DFT results

Within HSE06, the (10-10) face of Cu<sub>6</sub>La<sub>2</sub>Sr (P6/mmm) (6.4 Å thick film) is found to have a theoretical electronic band gap of 0.00 eV.
Al<sub>2</sub>In<sub>3</sub>SbAs<sub>4</sub> (Cm) was studied in HSE06, where its theoretical electronic band gap equals 0.84 eV.
Within r²SCAN+SOC, the (110) surface of Pt5Al (C2/m) (10.9 Å film) is found to have a theoretical electronic band gap of 0.00 eV.
BiSb<sub>3</sub>Se<sub>6</sub> (P2<sub>1</sub>/m) was studied in r2SCAN, where its theoretical electronic band gap equals 0.58 eV.
A (10-11) slab of Zn<sub>2</sub>Sr (approx. thickness 14 Å, Eu instead of the outermost Sr) was studied in PBEsol, where its theoretical electronic band gap equals 0.00 eV.
Within LDA, the (0001) face of Ga<sub>4</sub>Ir<sub>2</sub>Sc (R-3m) (20.7 Å thick film) is found to have a theoretical electronic band gap of 0.00 eV.
cubic NaO<sub>3</sub>Cl was studied in HISS, where its theoretical electronic band gap equals 8.59 eV.
Within WC, the (100) surface of TaRh2Zn (I4/mmm) (4.1 Å film) is found to have a theoretical electronic band gap of 0.00 eV.
Mo<sub>3</sub>V (Immm) was studied in PBEsol, where its theoretical electronic band gap equals 0.00 eV.
Within HSEsol, the (10-11) face of hcp aluminum (15.3 Å thick film) is found to have a theoretical electronic band gap of 0.00 eV. In the lab, bulk Al (Fm-3m) shows a band gap of 0 eV (a metal, no gap).
Within mTASK, a sheet of BiSb3S3Te3 (Pm) (1 layer) is found to have a theoretical electronic band gap of 1.61 eV.
The (010) face of GaIn<sub>3</sub>N<sub>2</sub>As<sub>2</sub> (Cm) (9.6 Å thick film) was studied in HISS, where its theoretical electronic band gap equals 1.40 eV.